Calculated properties

At the HSE06 level, RbCuTe (space group P6_3/mmc, hexagonal) shows a theoretical direct band gap of 1.60 eV and a theoretical band gap with SOC of 1.42 eV. At the r²SCAN level, tellurium(VI) oxide (space group Pnma, orthorhombic) shows a crystal density of 6.22 g/cm³, an energy relative to the most stable decomposition products of 17 meV per atom and an energy of cohesion of 3.62 eV/atom. Experimentally, TeO3 (α) has a density of 5.08 g/cm³.